crystal	space group	case	method	theoretical band gap [eV]
BaTeF6	Fdd2	+1% uniaxial strain along [010]	HSE06@PBE	7.17
monoclinic AlAsCr2	P21	biaxially strained by +3% in the (100) plane	rSCAN	0.00